When a C atom (in a molecule with no bond to the surface; bonded to H and 2 N) of intact adsorbed imidazole on α-cristobalite SiO2(101) surface with 4.9 single silanol groups per nm² (coverage 0.61 per nm²) is calculated with r2SCAN ΔSCF on r2SCAN+rVV10 geometries (remark: its lab check passed, but had no case like this), the binding energy Eb of the carbon 1s level with respect to the vacuum level of the surface without adsorbates (calibrated to one measured line) is 291.83 eV.